Simulation summary

We ran rev-vdW-DF2 on the reaction Mo((CH3)3CN)2(N(CH3)2)2* → Mo((CH3)3CN)2(N(CH3)2)* + N(CH3)2* on Mo(110) precovered with 14.3 Al per nm² (1.75 nm² cell) (remark: this method missed its lab check on clean surfaces' barriers) and found that its activation barrier from the adsorbed reactant is 0.21 eV, its energy of the transition state relative to the gas-phase reactant is -1.86 eV and its energy of the transition state less that on the clean surface, both relative to the gas is 2.10 eV.